formula, system, theory, remark, "energy change on filling the oxygen vacancy from ½Cl₂ (charge 0 before and +1 after, Fermi level at the conduction band edge, negative if favourable) [eV]", "energy change on filling the oxygen vacancy from ½Cl₂ (charge +2 before and +1 after, Fermi level at the conduction band edge, negative if favourable) [eV]"
low-density amorphous InGaZnO₄ (5.24 g/cm³) with one O atom replaced by Cl, O site originally coordinated by two Ga at 1.84 and 1.84 Å and one Zn at 2.04 Å, DFT-r2SCAN, a learned potential made the glass; not checked against measurements; one site in one model, -1.88, -2.56